First-principles data

At the transition-state theory on r2SCAN+rVV10 level, one NO molecule in vitreous SiO2 (at one cell's bottleneck, in a ring of 8 Si and 8 O atoms, centred 2.04 Å from the nearest atom of the undisturbed glass, closest contact N to O 2.47 Å) (remark: not checked against measurements; a learned potential made the glass; the search can miss sites where the gas takes an electron or reacts; uncertain by an order of magnitude or more; a real film may be far more permeable) shows a log10 of that cell's dilute-gas permeability in mol/(m s Pa) at 25 °C of -26.4, a log10 of that cell's dilute-gas permeability in mol/(m s Pa) at 200 °C of -22.4, a log10 of that cell's dilute-gas permeability in mol/(m s Pa) at 400 °C of -20.2 and a log10 of that cell's dilute-gas permeability in mol/(m s Pa) at 900 °C of -18.0.

According to transition-state theory on r2SCAN+rVV10, one N2 molecule in methyl-terminated OSG (SiCOH) with Me/Si ≈ 0.67 (Si27C18O45H54 cell) (at one cell's bottleneck, centred 1.8 Å from the nearest atom of the undisturbed glass, closest contact N to H 2.45 Å) (remark: not checked against measurements; the glass is a bond-switching model; the gas only turns or shifts at the saddle; the top is approximate, as no saddle converged; uncertain by an order of magnitude or more; a real film may be far more permeable) has a log10 of that cell's dilute-gas permeability in mol/(m s Pa) at 25 °C of -17.6, a log10 of that cell's dilute-gas permeability in mol/(m s Pa) at 200 °C of -16.4 and a log10 of that cell's dilute-gas permeability in mol/(m s Pa) at 400 °C of -15.7.

At the transition-state theory on r2SCAN+rVV10 level, one He atom in amorphous SiBCN with 8% H (modelled as Si28B24N54C8H10) (at one cell's bottleneck, in a ring of 3 Si, 4 B, 1 C and 6 N atoms, centred 1.46 Å from the nearest atom of the undisturbed glass, closest contact He to H 1.74 Å) (remark: not checked against measurements; the glass is a bond-switching model; uncertain by an order of magnitude or more; a real film may be far more permeable) shows a log10 of that cell's dilute-gas permeability in mol/(m s Pa) at 25 °C of -21.2, a log10 of that cell's dilute-gas permeability in mol/(m s Pa) at 200 °C of -18.2 and a log10 of that cell's dilute-gas permeability in mol/(m s Pa) at 400 °C of -16.7.